{"formula": "La₂Au₃As₃", "sg": "P6₃/mcm, #193", "xc": "r²SCAN+rVV10", "interband ε2 (0.5 eV)": 13, "interband ε2 (0.75 eV)": 9.1, "interband ε2 (1 eV)": 8.7, "interband ε2 (1.25 eV)": 14, "interband ε2 (1.5 eV)": 14, "interband ε2 (2 eV)": 23}